Relaxed structures from a DFT study of these cases:
- an O vacancy with added H near the interface of amorphous HfO2 on amorphous Al2O3
- an O vacancy near the interface of amorphous HfO2 on amorphous Al2O3

They can include metastable forms and reference structures, such as a clean host or a free molecule. Learned potentials proposed many of the starting structures, and made any amorphous part.

A periodic cell (Al52HHf40O157, charge -3), relaxed in r2SCAN:
250
Lattice="11 0 0 0 11 0 0 0 23.3476" pbc="T T T"
Al 1.361 1.505 0.002
O 0.779 4.517 0.147
Hf 0.051 6.569 0.211
Hf 4.703 2.24 0.443
O 9.716 3.057 0.534
O 3.771 5.435 0.502
O 7.272 7.284 0.522
Hf 1.398 9.433 0.485
O 2.538 0.196 0.696
Hf 8.208 1.845 0.836
O 1.762 7.449 1.142
Hf 8.093 8.964 1.092
Hf 4.374 9.964 1.088
O 10.148 8.269 1.174
O 4.477 7.792 1.304
O 8.667 0.01 1.493
O 7.458 4.965 1.583
O 1.014 1.931 1.734
O 6.358 9.835 1.778
O 5.064 3.76 1.929
Hf 5.242 5.814 1.948
O 10.156 5.631 2.011
O 4.486 1.239 2.099
Hf 0.096 3.767 2.159
O 1.069 9.722 2.534
O 7.126 1.803 2.659
Hf 2.453 0.737 2.872
Hf 2.818 8.183 2.917
O 1.666 4.409 3.035
O 3.696 10.087 3.05
Hf 10.685 8.268 3.188
O 8.452 9.033 3.174
Hf 8.431 5.263 3.292
O 3.843 6.376 3.313
Hf 7.373 10.887 3.338
O 9.56 3.487 3.547
O 6.601 6.474 3.493
Hf 5.294 2.693 3.669
O 1.184 7.091 3.658
O 3.478 1.938 4.193
O 9.376 6.95 4.21
O 7.105 3.997 4.351
O 8.945 0.559 4.514
O 1.263 0.893 4.501
O 4.51 4.333 4.536
Hf 2.511 5.363 4.549
Hf 7.411 7.957 4.724
O 6.323 9.781 4.686
O 3.058 8.471 5.029
O 10.753 9.146 5.004
Hf 8.379 2.519 5.058
O 6.421 1.607 5.189
Hf 10.747 0.103 5.5
O 1.886 3.625 5.572
Hf 5.656 5.604 5.656
O 7.678 6.13 5.843
O 5.681 7.638 5.814
Hf 4.529 9.33 5.892
O 1.202 6.147 6.033
O 4.113 0.317 6.088
Hf 2.589 1.72 6.117
O 10.259 2.1 6.194
O 9.974 5.127 6.178
Hf 10.366 7.231 6.151
O 8.53 8.672 6.204
O 3.745 5.937 6.402
O 1.384 0.053 6.88
O 8.07 3.195 6.926
O 4.311 2.85 7.015
Hf 0.605 4.188 6.994
Hf 5.624 1.252 7.171
O 0.786 8.25 7.357
O 9.866 10.652 7.416
O 7.696 0.838 7.547
O 6.21 5.021 7.537
Hf 8.354 5.145 7.537
Hf 2.477 7.061 7.534
Hf 7.881 9.848 7.619
O 5.84 10.135 7.652
O 1.567 2.474 7.848
O 3.658 8.755 7.783
O 9.425 6.989 7.898
Hf 9.387 1.849 8.102
O 1.673 5.31 8.285
O 10.049 3.826 8.419
Hf 0.588 9.983 8.392
O 3.844 0.805 8.67
Hf 4.863 4.023 8.664
O 5.984 2.352 8.936
O 10.966 0.852 9.387
O 4.185 5.881 9.373
O 8.411 9.311 9.409
Hf 4.254 9.927 9.38
Hf 2.209 1.667 9.601
O 8.303 5.493 9.621
O 3.163 3.513 9.714
H 10.729 5.822 9.745
O 2.245 7.355 9.847
O 2.099 10.369 9.756
O 8.878 2.254 10.037
Hf 9.486 7.276 9.97
O 5.779 8.464 9.994
O 10.99 8.676 9.963
Hf 2.191 5.303 10.213
O 5.835 10.942 10.393
Hf 9.643 4.199 10.525
O 0.785 3.909 10.604
O 5.623 3.959 10.818
Hf 5.612 1.878 10.891
Hf 4.533 7.158 10.88
Hf 7.239 9.616 11.056
O 3.619 8.978 11.231
Hf 10.155 0.937 11.299
O 3.727 1.5 11.263
Hf 1.498 8.921 11.357
O 8.296 7.88 11.512
O 1.284 1.519 11.572
O 8.212 0.308 11.776
O 3.163 5.992 11.993
O 8.241 4.458 12.11
Al 6.512 4.756 12.064
O 6.095 6.49 12.052
O 10.962 10.176 12.085
O 10.182 2.755 12.164
Al 0.873 3.26 12.242
Al 2.718 1.242 12.721
O 6.438 2.057 12.738
Al 10.607 6.325 12.66
O 1.082 7.477 12.827
Al 7.415 7.353 12.987
O 6.766 9.114 13.002
O 0.609 4.855 13.13
O 2.104 10.467 13.193
Al 8.077 1.31 13.356
O 2.232 2.955 13.373
Al 2.638 6.624 13.6
O 4.2 0.656 13.679
O 9.782 0.722 13.699
O 8.915 6.437 13.713
O 6.534 4.578 13.866
Al 0.31 10.67 13.852
Al 8.323 4.531 13.982
O 3.487 8.191 14.008
Al 5.595 1.524 14.223
O 8.586 2.791 14.325
Al 3.532 10.016 14.256
O 4.319 5.845 14.497
O 6.986 0.445 14.562
Al 1.498 4.11 14.685
Al 6.797 9.668 14.686
O 6.661 7.333 14.758
O 0.854 1.197 14.861
Al 10.196 2.106 14.9
Al 4.83 7.508 15.02
Al 5.342 4.598 15.133
O 1.922 5.85 15.09
O 10.826 9.617 15.2
O 10.816 3.785 15.338
O 5.128 9.502 15.308
O 5.194 2.793 15.403
O 8.234 9.14 15.581
O 8.411 5.155 15.802
Al 8.235 7.217 15.771
O 3.017 10.775 15.781
Al 2.174 1.329 16.029
O 2.377 3.19 15.992
O 10 7.032 16.204
O 9.652 1.185 16.321
Al 9.319 10.381 16.335
Al 10.241 5.146 16.434
Al 0.053 8.423 16.49
O 4.301 7.345 16.701
Al 2.261 6.228 16.82
O 5.848 4.864 16.877
Al 4.353 10.263 16.975
O 1.618 7.89 17.143
Al 5.499 2.376 17.159
O 5.266 0.71 17.286
Al 7.633 4.622 17.332
O 0.727 5.444 17.349
O 7.243 2.809 17.373
O 7.402 7.131 17.437
Al 8.521 1.62 17.569
O 10.354 9.672 17.625
O 8.011 10.943 17.59
O 2.486 1.524 17.736
Al 2.532 3.363 17.785
Al 5.662 7.597 17.779
O 9.583 4.305 17.913
O 3.199 5.155 17.897
O 5.582 9.318 18.017
O 2.982 10.034 18.183
O 4.406 3.142 18.402
Al 4.91 4.962 18.453
Al 2.149 8.617 18.67
Al 6.932 10.198 18.728
O 1.171 3.502 18.959
Al 0.155 5.016 19.03
O 9.165 2 19.134
O 7.64 5.089 19.065
O 5.377 6.561 19.145
Al 2.729 0.476 19.237
Al 8.062 6.939 19.223
Al 10.732 10.337 19.24
O 9.795 6.768 19.399
O 7.782 8.836 19.493
O 0.902 0.59 19.553
Al 8.838 3.794 19.582
O 0.705 8.931 19.651
O 1.177 6.214 19.91
O 3.122 7.877 19.895
O 6.775 0.395 20.103
Al 1.037 2.266 20.221
O 5.376 4.415 20.241
O 2.788 1.96 20.274
Al 4.012 3.179 20.385
Al 0.026 7.48 20.402
O 9.541 10.761 20.437
O 10.278 4.206 20.537
O 3.839 10.618 20.492
Al 8.335 1.234 20.565
O 7.861 2.995 20.849
Al 2.74 6.281 20.754
O 7.335 6.966 20.95
Al 5.794 6.068 20.956
O 3.012 4.496 21.105
Al 4.049 8.851 21.103
Al 7.357 8.701 21.221
Al 5.323 0.26 21.271
O 5.118 2.205 21.383
O 5.745 9.347 21.435
Al 6.418 3.45 21.644
O 4.385 6.928 21.678
O 0.516 2.409 21.922
O 10.95 7.957 22.085
Al 9.695 10.637 22.203
O 8.604 1.027 22.335
Al 10.405 3.858 22.365
O 6.458 5.069 22.358
O 1.976 6.34 22.371
O 8.458 9.363 22.445
O 9.447 5.459 22.721
O 3.146 8.925 22.675
Al 2.521 4.553 22.887
O 5.102 0.341 23.037
O 0.251 10.976 22.95
O 2.846 2.786 23.228
O 6.638 2.678 23.294
Al 7.797 5.695 23.34
Al 3.344 7.146 23.339

A periodic cell (Al52HHf40O157, charge -2, net moment 1 μB), relaxed in r2SCAN:
250
Lattice="11 0 0 0 11 0 0 0 23.3476" pbc="T T T"
O 0.778 4.524 0.131
Hf 0.059 6.567 0.212
Hf 4.719 2.304 0.433
Hf 1.317 9.446 0.408
O 9.706 3.077 0.512
O 3.782 5.454 0.49
O 2.5 0.174 0.628
O 7.181 7.272 0.59
Hf 8.205 1.849 0.828
Hf 4.423 9.996 1.018
O 1.764 7.488 1.125
Hf 8.072 8.964 1.095
O 10.115 8.273 1.154
O 4.432 7.848 1.296
O 8.645 0 1.489
O 7.491 4.962 1.569
O 1.011 1.938 1.686
O 6.33 9.859 1.764
O 5.085 3.797 1.932
Hf 5.296 5.847 1.901
O 4.453 1.256 2.047
O 10.196 5.663 2.007
Hf 0.096 3.772 2.139
O 1.071 9.7 2.461
O 7.093 1.794 2.627
Hf 2.431 0.761 2.811
O 3.646 10.076 2.902
O 1.673 4.403 3.012
Hf 2.834 8.153 2.963
Hf 10.673 8.243 3.164
O 8.42 9.022 3.165
Hf 8.431 5.254 3.291
O 3.856 6.368 3.279
Hf 7.362 10.897 3.354
O 9.554 3.479 3.508
O 6.609 6.468 3.486
Hf 5.296 2.691 3.659
O 1.203 7.107 3.656
O 3.486 1.913 4.159
O 9.374 6.936 4.197
O 7.105 3.997 4.341
O 1.241 0.912 4.417
O 8.938 0.569 4.483
Hf 2.535 5.308 4.549
O 4.503 4.314 4.554
Hf 7.418 7.94 4.735
O 6.347 9.772 4.722
O 10.732 9.163 4.936
Hf 8.377 2.525 5.049
O 3.108 8.51 4.961
O 6.422 1.594 5.152
Hf 10.754 0.112 5.444
O 1.891 3.592 5.541
Hf 5.651 5.584 5.681
O 5.685 7.618 5.813
O 7.673 6.116 5.858
Hf 4.554 9.31 5.949
O 1.196 6.098 6.001
O 4.136 0.298 6.061
Hf 2.603 1.701 6.084
O 9.954 5.07 6.129
Hf 10.37 7.184 6.136
O 10.263 2.111 6.157
O 8.564 8.595 6.232
O 3.734 5.937 6.394
O 1.399 0.062 6.776
O 8.054 3.171 6.918
O 4.308 2.828 7.021
Hf 0.579 4.131 6.957
Hf 5.617 1.234 7.179
O 0.804 8.259 7.257
O 9.873 10.662 7.369
O 7.684 0.821 7.499
O 6.187 4.989 7.549
Hf 8.354 5.11 7.536
Hf 2.429 7.025 7.541
Hf 7.887 9.834 7.59
O 5.841 10.104 7.659
O 1.581 2.44 7.814
O 3.642 8.723 7.777
O 9.559 6.875 7.929
Hf 9.387 1.802 8.063
O 1.598 5.267 8.27
Hf 0.628 9.986 8.317
O 10.044 3.784 8.414
O 3.858 0.753 8.656
Hf 4.834 4.007 8.691
O 5.964 2.332 8.951
O 10.995 0.857 9.339
O 4.147 5.883 9.379
O 8.353 9.286 9.372
Hf 4.244 9.87 9.402
Hf 2.225 1.626 9.57
O 8.286 5.427 9.591
O 3.1 3.508 9.704
O 2.088 7.333 9.7
O 2.099 10.329 9.728
O 10.871 8.825 9.814
O 8.808 2.146 9.98
Hf 9.565 7.22 10
O 5.774 8.431 10.018
Hf 2.13 5.31 10.195
O 5.816 10.898 10.437
Hf 9.522 4.039 10.504
O 0.666 4.004 10.641
O 5.591 3.949 10.837
Hf 5.626 1.842 10.896
Hf 4.586 7.094 10.91
Hf 7.257 9.582 11.046
O 3.728 1.506 11.235
Hf 1.38 8.753 11.231
O 3.542 8.846 11.166
Hf 10.202 0.822 11.256
H 10.114 5.908 11.332
O 1.284 1.528 11.533
O 8.353 7.848 11.515
O 8.256 0.25 11.779
O 3.1 6.037 11.972
O 10.13 2.655 12.098
O 8.238 4.429 12.12
Al 6.508 4.704 12.097
O 6.136 6.452 12.076
O 0.01 10.114 12.091
Al 0.806 3.245 12.227
Al 2.729 1.253 12.704
O 6.513 2.079 12.711
Al 10.668 6.372 12.865
Al 7.458 7.334 12.993
O 1.089 7.479 12.964
O 6.799 9.082 13.006
O 0.505 4.817 13.167
Al 8.158 1.313 13.327
O 2.133 10.558 13.264
O 2.186 2.959 13.353
O 4.278 0.677 13.622
Al 2.684 6.664 13.624
O 9.842 0.705 13.707
O 8.985 6.407 13.684
O 6.556 4.549 13.898
Al 0.364 10.663 13.869
Al 8.348 4.512 14.002
O 3.544 8.228 14.002
Al 5.66 1.548 14.197
Al 3.582 10.063 14.249
O 8.647 2.784 14.325
O 7.042 0.462 14.539
O 4.351 5.861 14.468
Al 1.499 4.105 14.686
Al 6.837 9.696 14.669
O 6.712 7.295 14.76
O 0.87 1.204 14.924
Al 10.236 2.089 14.939
Al 4.879 7.527 15.011
Al 5.346 4.599 15.148
O 1.949 5.841 15.081
O 10.847 9.619 15.213
O 5.184 9.515 15.317
O 5.224 2.772 15.422
O 10.845 3.771 15.396
O 8.248 9.144 15.591
O 8.433 5.162 15.809
Al 8.237 7.244 15.821
O 3.123 10.855 15.781
Al 2.216 1.363 16.036
O 2.428 3.218 15.984
O 10.009 7.04 16.203
O 9.664 1.183 16.344
Al 9.336 10.385 16.344
Al 10.262 5.153 16.45
Al 0.069 8.427 16.496
O 4.311 7.327 16.681
Al 2.295 6.246 16.812
O 5.856 4.879 16.883
Al 4.382 10.292 16.992
O 1.64 7.906 17.138
Al 5.526 2.371 17.185
Al 7.641 4.65 17.341
O 5.343 0.699 17.411
O 7.265 2.832 17.384
O 0.752 5.474 17.354
O 7.399 7.138 17.454
Al 8.53 1.627 17.579
O 10.357 9.665 17.634
O 8.024 10.95 17.596
O 2.517 1.557 17.743
Al 2.55 3.393 17.781
Al 5.653 7.596 17.781
O 9.61 4.351 17.945
O 3.215 5.172 17.911
O 5.553 9.307 18.023
O 2.979 10.063 18.171
O 4.425 3.156 18.413
Al 4.925 4.97 18.462
Al 2.153 8.645 18.663
Al 6.878 10.251 18.698
O 1.187 3.524 18.956
Al 0.176 5.032 19.03
O 9.174 2.022 19.141
O 7.646 5.114 19.076
Al 2.729 0.498 19.233
O 5.373 6.572 19.156
Al 8.048 6.976 19.246
Al 10.73 10.355 19.234
O 0.896 0.616 19.535
O 9.773 6.852 19.455
O 7.71 8.867 19.485
Al 8.849 3.821 19.587
O 0.724 8.969 19.661
O 1.163 6.246 19.921
O 3.122 7.897 19.889
O 6.763 0.418 20.11
Al 1.036 2.282 20.206
O 2.786 1.973 20.286
O 5.386 4.43 20.253
Al 4.013 3.194 20.38
Al 0.037 7.531 20.427
O 9.523 10.765 20.424
O 10.291 4.231 20.542
O 3.835 10.636 20.492
Al 8.328 1.253 20.558
Al 2.736 6.298 20.741
O 7.877 3.02 20.859
Al 5.782 6.089 20.964
O 7.316 6.994 20.977
O 3.016 4.517 21.093
Al 4.035 8.874 21.099
Al 7.316 8.735 21.205
Al 5.318 0.295 21.265
O 5.118 2.232 21.391
O 5.716 9.376 21.49
Al 6.425 3.478 21.634
O 4.373 6.956 21.681
O 0.508 2.41 21.909
O 0.033 8.045 22.124
Al 9.647 10.626 22.183
O 8.571 1.018 22.331
Al 10.402 3.871 22.352
O 6.445 5.092 22.372
O 1.971 6.344 22.366
O 8.435 9.338 22.443
O 9.45 5.511 22.713
O 3.126 8.947 22.681
Al 2.525 4.567 22.874
O 0.198 10.968 22.928
O 5.127 0.39 23.035
O 2.849 2.801 23.214
Al 1.364 1.52 23.307
O 6.656 2.709 23.286
Al 7.793 5.725 23.331
Al 3.33 7.156 23.326

A periodic cell (Al52HHf40O157, net moment 1 μB), relaxed in r2SCAN:
250
Lattice="11 0 0 0 11 0 0 0 23.3476" pbc="T T T"
Al 3.321 7.164 0.01
O 0.767 4.516 0.147
Hf 0.063 6.556 0.24
Hf 1.204 9.502 0.332
Hf 4.704 2.298 0.439
O 2.429 0.17 0.529
O 9.68 3.08 0.508
O 3.769 5.453 0.519
O 7.135 7.256 0.625
Hf 8.178 1.844 0.801
Hf 4.526 9.993 0.963
O 10.07 8.233 1.14
Hf 8.08 8.943 1.077
O 1.763 7.61 1.152
O 4.437 7.829 1.317
O 8.612 10.984 1.464
O 7.491 4.963 1.576
O 0.997 1.936 1.676
Hf 5.367 5.818 1.84
O 6.33 9.832 1.776
O 4.415 1.149 2.004
O 5.073 3.758 1.954
O 10.199 5.644 2.009
Hf 0.082 3.77 2.148
O 0.893 9.856 2.345
O 7.068 1.763 2.608
O 3.451 9.934 2.649
Hf 2.355 0.719 2.75
O 1.658 4.402 3.035
Hf 2.905 7.994 3.054
Hf 10.674 8.322 3.137
O 8.449 9.026 3.154
Hf 8.435 5.254 3.319
O 3.912 6.275 3.306
Hf 7.396 10.891 3.357
O 9.556 3.48 3.534
O 6.603 6.448 3.481
Hf 5.293 2.63 3.659
O 1.192 7.165 3.661
O 3.48 1.83 4.126
O 9.418 6.951 4.176
O 7.096 3.962 4.336
O 1.266 0.847 4.442
O 8.971 0.553 4.478
O 4.511 4.223 4.608
Hf 2.6 5.169 4.595
Hf 7.448 7.929 4.715
O 6.329 9.737 4.67
O 3.193 8.511 4.954
O 10.784 9.145 4.959
O 6.454 1.55 5.143
Hf 8.391 2.503 5.051
Hf 10.769 0.09 5.478
O 1.904 3.515 5.561
Hf 5.708 5.545 5.645
O 7.738 6.05 5.764
O 5.753 7.581 5.849
O 1.289 6.069 6.004
Hf 4.637 9.28 5.989
O 4.177 0.259 6.057
Hf 2.626 1.622 6.083
Hf 10.469 7.184 6.085
O 10.287 2.078 6.178
O 10.035 5.092 6.159
O 8.572 8.649 6.173
O 3.798 5.892 6.42
O 1.42 0.008 6.833
O 8.099 3.171 6.909
O 4.338 2.801 7.004
Hf 0.633 4.116 7.003
Hf 5.654 1.224 7.172
O 0.861 8.204 7.31
O 9.908 10.619 7.393
O 7.731 0.808 7.486
O 6.261 4.987 7.528
Hf 8.407 5.11 7.497
Hf 2.52 6.983 7.585
Hf 7.932 9.822 7.593
O 5.889 10.095 7.657
O 1.605 2.412 7.829
O 9.472 6.975 7.832
O 3.699 8.695 7.804
Hf 9.425 1.79 8.074
O 1.597 5.291 8.325
O 10.083 3.777 8.422
Hf 0.628 9.931 8.368
O 3.894 0.747 8.633
Hf 4.878 3.999 8.645
O 6.006 2.33 8.925
O 4.196 5.867 9.334
O 10.986 0.818 9.363
O 8.456 9.3 9.392
Hf 4.304 9.89 9.398
Hf 2.263 1.601 9.568
O 8.418 5.487 9.583
O 3.148 3.488 9.694
O 2.132 10.334 9.737
O 2.263 7.323 9.839
Hf 9.424 7.309 9.845
O 0.006 8.679 9.938
O 8.825 2.188 9.991
O 5.827 8.435 9.998
Hf 2.23 5.274 10.232
O 5.879 10.918 10.389
Hf 9.55 4.022 10.527
O 0.678 4.079 10.67
O 5.638 3.952 10.798
Hf 5.657 1.857 10.885
Hf 4.579 7.127 10.867
Hf 7.282 9.6 11.066
O 3.765 1.476 11.227
O 3.65 8.938 11.216
Hf 10.201 0.835 11.282
H 10.244 6.097 11.296
Hf 1.528 8.88 11.328
O 1.312 1.55 11.516
O 8.384 7.872 11.523
O 8.251 0.281 11.778
O 3.181 5.984 11.994
O 6.139 6.472 12.041
O 10.162 2.675 12.104
O 8.248 4.449 12.098
Al 6.507 4.725 12.083
O 0.011 10.143 12.095
Al 0.839 3.252 12.233
Al 2.748 1.262 12.698
O 6.493 2.079 12.719
O 1.054 7.435 12.795
Al 10.653 6.309 12.903
Al 7.455 7.342 12.983
O 6.802 9.098 12.995
O 0.513 4.793 13.198
O 2.136 10.502 13.192
Al 8.134 1.315 13.346
O 2.217 2.968 13.35
Al 2.725 6.609 13.623
O 4.243 0.683 13.651
O 9.825 0.714 13.705
O 8.985 6.391 13.667
O 6.548 4.566 13.879
Al 0.351 10.674 13.876
Al 8.335 4.522 14.008
O 3.5 8.209 13.994
Al 5.635 1.552 14.207
Al 3.569 10.045 14.246
O 8.64 2.795 14.314
O 7.019 0.463 14.544
O 4.345 5.864 14.473
Al 1.494 4.099 14.707
O 6.705 7.31 14.746
Al 6.819 9.694 14.67
O 0.878 1.208 14.883
Al 10.227 2.101 14.934
Al 4.861 7.537 15.012
Al 5.345 4.604 15.146
O 1.93 5.854 15.076
O 10.843 9.615 15.201
O 5.154 9.503 15.288
O 5.215 2.787 15.419
O 10.836 3.772 15.416
O 8.231 9.154 15.595
O 8.416 5.172 15.811
Al 8.213 7.262 15.842
O 3.069 10.821 15.774
Al 2.201 1.357 16.035
O 2.421 3.211 15.987
O 9.989 7.052 16.201
O 9.662 1.19 16.338
Al 9.313 10.396 16.345
Al 10.25 5.167 16.461
Al 0.055 8.436 16.5
O 4.278 7.329 16.678
Al 2.293 6.266 16.816
O 5.835 4.893 16.885
Al 4.335 10.298 16.994
Al 5.509 2.381 17.184
O 1.622 7.92 17.154
Al 7.616 4.667 17.341
O 5.314 0.704 17.377
O 7.249 2.847 17.374
O 0.741 5.498 17.361
O 7.365 7.146 17.459
Al 8.517 1.645 17.565
O 10.338 9.675 17.626
O 8.004 10.969 17.59
O 2.496 1.556 17.744
Al 2.538 3.395 17.784
Al 5.616 7.602 17.787
O 3.196 5.176 17.914
O 9.597 4.388 17.963
O 5.514 9.317 18
O 2.954 10.073 18.194
O 4.412 3.161 18.425
Al 4.905 4.979 18.468
Al 2.117 8.659 18.684
Al 6.837 10.269 18.67
O 1.173 3.537 18.955
Al 0.166 5.039 19.034
O 9.141 2.05 19.134
O 7.613 5.13 19.078
Al 2.691 0.509 19.244
O 5.331 6.588 19.169
Al 10.692 10.373 19.224
Al 8.006 6.988 19.255
O 0.857 0.631 19.54
O 9.724 6.902 19.504
O 7.631 8.876 19.481
Al 8.823 3.844 19.59
O 0.684 8.993 19.674
O 3.067 7.92 19.937
O 1.117 6.258 19.964
O 6.706 0.436 20.083
Al 1.002 2.298 20.2
O 2.754 1.986 20.293
O 5.355 4.447 20.275
Al 3.978 3.211 20.39
O 9.453 10.778 20.386
Al 8.269 1.28 20.527
Al 0.006 7.562 20.455
O 3.793 10.647 20.525
O 10.271 4.233 20.551
Al 2.695 6.313 20.772
O 7.839 3.044 20.857
Al 5.738 6.105 20.979
O 7.276 6.999 20.995
O 2.984 4.534 21.116
Al 3.992 8.893 21.134
Al 7.258 8.739 21.196
Al 5.29 0.32 21.251
O 5.078 2.251 21.415
O 5.672 9.387 21.544
Al 6.39 3.501 21.642
O 4.335 6.975 21.711
O 0.488 2.417 21.91
Al 9.553 10.635 22.134
O 0.082 8.096 22.164
O 8.485 1.018 22.304
Al 10.388 3.876 22.352
O 6.407 5.112 22.407
O 1.951 6.354 22.421
O 8.4 9.314 22.427
O 9.457 5.548 22.718
O 3.128 8.975 22.769
Al 2.517 4.57 22.895
O 0.09 10.962 22.884
O 5.177 0.407 23.03
O 2.837 2.807 23.229
Al 1.358 1.558 23.282
O 6.631 2.736 23.296
Al 7.792 5.735 23.327
